DFT results

Task: estimate the GW (G0W0 from HSE06) result for SnGeO4 (space group Cmmm).
Answer: calculated Eg (direct) 3.750 eV

Task: estimate the HSE06+D3(BJ) result for C2ZnN2Se2 (space group C2/m) (at 0.5 GPa).
Answer: calculated Eg (direct) 3.004 eV

Q: What does HSE06+D3(BJ) give for orthorhombic HfO3 (space group Cmcm) (+1% biaxial strain in the (010) plane, other dimensions held)?
A: The calculated Eg (direct) is 5.555 eV and the median of the energy distribution of optical transitions is 11.86 eV.

Task: estimate the HSE result for AuSbO2 (space group R-3m) (-3% biaxial strain in the (0001) plane).
Answer: calculated Eg (direct) 2.495 eV